UNa₄O₅ (space group I4/m, No. 87) by DFT (r2SCAN) → atomic volume 13.0 A^3/atom
ordered W₀.₅Mo₀.₅S₁.₅Se₀.₅ (space group Pmn2₁, No. 31), 2D sheet, layer number N = 1 by r²SCAN+D3(BJ) (remark: doubtful) → CBM depth below vacuum 4.27 eV
Mg5Rh4In (space group P4/mmm), (110) surface, 4.4 Å film by HISS → work function Φ 3.94 eV
LuRbFr₂F₆ (space group Fm3̄m, No. 225) by DFT-PBEsol (remark: doubtful: two programs disagree under PBEsol) → hole effective mass m_h* harmonically averaged over directions 5.805 m_0
AgRhMg₆ (space group I4/mmm, No. 139), (100) slab, 4.6 Å slab by DFT (r2SCAN) → average nearest-neighbor distance 2.736 Å, film thickness measured between the outermost atomic centers 2.635 Å, separation of the closest pair of atoms 2.565 Å
YZr2Zn (space group P4mm), neutral Zn vacancy, 32-atom cell by DFT (r2SCAN) → mean radial displacement of the defect's first coordination shell (positive outward) -0.033 Å, largest displacement of a host atom 0.100 Å
LaNiO6I (space group P312) by HSE12s → net spin moment 0.22 μB/atom
HfS2 (space group R-3m) by DFT (LDA) → hole effective mass m_h* harmonically averaged over directions 0.643 m_0
ordered AgCd₁.₅Hg₀.₅AlS₄ (space group Pm, No. 6) by hybrid DFT (HSE06) → density ρ 4.664 g/cm³, average nearest-neighbor distance 2.377 Å, a 7.167 Å, b-axis lattice constant 7.899 Å, lattice constant c 7.243 Å, conventional-cell β 112.5 degrees
Hf2NiZnN (space group P4/nmm), (100) surface, 6.8 Å film by hybrid DFT (HSE06) → electronic DOS in a window of about ±0.2 eV centered on the Fermi energy 0.462 states/eV per atom
potassium tetrafluoroargentate(III) (space group I4/mcm, No. 140), neutral missing potassium atom, 24 atoms/cell by DD-r²SCANH (remark: doubtful) → calculated largest energy gap near the Fermi level 2.515 eV
AlZr₄Hf (space group Amm2, No. 38) by DFT (r2SCAN) → density ρ 7.211 g/cm³, average nearest-neighbor distance 3.056 Å, a 5.045 Å, b-axis lattice constant 9.529 Å, lattice constant c 5.464 Å, average nearest-neighbor distance around Hf (CN = 12) 3.134 Å
Cu7Zn2Ga2 (space group Imm2), (010) surface, 16.2 Å film by r²SCAN+rVV10 → surface energy per unit area 1.60 J/m^2
ordered Mg₂Sn₀.₅Si₀.₅O₄ (space group P3m1, No. 156) by GW (G₀W₀@r²SCAN) → calculated largest energy gap near the Fermi level 5.689 eV, calculated E_LUMO − E_HOMO 5.689 eV
ordered In₀.₃₇₅Al₀.₆₂₅P₀.₇₅Sb₀.₂₅ (space group Cm, No. 8), neutral missing antimony atom (next to 4 Al), 48 atoms per supercell, pure elements as reference by DFT-PBEsol (remark: doubtful: it relaxed to a cell whose proportions differ from the given one's by over 8%) → E_form 1.37 eV
Nb₈C₃N₅ (space group Amm2, No. 38), chlorine-on-carbon substitution (site 2 of 3), on 1 of 6 sublattice sites by BEEF-vdW → electronic DOS in a window of about ±0.4 eV centered on the Fermi energy 0.351 states/eV per atom
MgB4 (space group Pnma), Bi substituting for Mg, 1 in 8 by DFT (r2SCAN) → a 5.469 Å, b-axis lattice constant 4.413 Å, lattice constant c 7.596 Å, avg. dopant–NN distance (5 neighbors) 2.588 Å, ΔV/V (per-atom volumes) 3.215 %
alpha-sodium metavanadate, nitrogen-on-oxygen substitution (2-fold site), on 1 of 24 sublattice sites by hybrid DFT (HSE06) → substitution energy E_sub 5.09 eV
Pd₃Se₄ (space group C2/m, No. 12), (001) slab, 11.1 Å slab by DFT (r2SCAN) → calculated E_g 0.00 eV
Sn₄Ga₂In₅ (space group C2/m, No. 12) by hybrid DFT (HSE06) → electronic DOS in a window of about ±0.4 eV centered on the Fermi energy 0.406 states/eV per atom
Sn₂SrBa₂Sb₄ (space group C2/m, No. 12) by DFT (r2SCAN) → electronic DOS in a window of about ±0.4 eV centered on the Fermi energy 0.261 states/eV per atom
Nb₃Te₄ (space group P6₃/m, No. 176) by r²SCAN+SOC → electronic DOS in a window of about ±0.4 eV centered on the Fermi energy 0.414 states/eV per atom
TiSr₃O₅ (space group I4/mcm, No. 140), rubidium-on-strontium substitution (10-fold site), on 1 of 12 sublattice sites by WC → net magnetic moment of the simulation cell (spin only) 1 μ_B, max. atomic spin moment m_s 0.265 μ_B
Y₂SbTe (space group R3̄m, No. 166) by LAK → electronic DOS in a window of about ±0.4 eV centered on the Fermi energy 0.385 states/eV per atom